Calculated properties

Formula  System  Theory  Remark  Result
amorphous InGaZnO4  Zn atom (bonded to 4 O; 3.76 Å from the defect) at interstitial H (charge -1; as H on metal; nearest metals In at 1.9 Å, In at 1.9 Å, Ga at 2.8 Å, Ga at 2.8 Å and Zn at 3.2 Å)  LAK on r²SCAN geometries  such values missed their lab check; a learned potential made the glass; usually not the lowest form at this charge; includes a lasting rearrangement of the glass  ⁶⁷Zn quadrupolar coupling constant C_Q 34.3 MHz
a-In–Ga–Zn–O with cation ratio In:Ga:Zn = 1:1:4  Zn atom (bonded to 4 O; to 5 O without the defect; 2.61 Å from the defect) at an O vacancy holding one H (charge +1; as H on metal; the missing O was bonded to 1 In, 1 Ga and 2 Zn; nearest metals Ga at 1.9 Å, Zn at 2.0 Å, In at 2.5 Å, Zn at 2.6 Å and Zn at 3.3 Å)  DFT (r2SCAN)  such values missed their lab check; a learned potential made the glass  ⁶⁷Zn quadrupolar coupling constant C_Q -18.1 MHz; quadrupolar asymmetry 0.59
a-In–Ga–Zn–O with cation ratio In:Ga:Zn = 2:2:1  Zn atom (bonded to 5 O at 1.92 to 2.29 Å), quenched, defect-free, sample ID 4  LAK on r²SCAN geometries  such values missed their lab check; a learned potential made the glass  ⁶⁷Zn quadrupolar coupling constant C_Q 22.4 MHz
amorphous In-Ga-Zn oxide (In:Ga:Zn = 5:1:3)  Zn atom (bonded to 4 O; 3.94 Å from the defect) at an O vacancy holding one H (charge +1; as H on metal; the missing O was bonded to 2 In, 1 Ga and 1 Zn; nearest metals Ga at 2.0 Å, In at 2.3 Å, In at 2.5 Å, Zn at 2.5 Å and In at 3.4 Å)  HSE06 on r²SCAN geometries  such values missed their lab check; a learned potential made the glass  ⁶⁷Zn quadrupolar coupling constant C_Q 23.8 MHz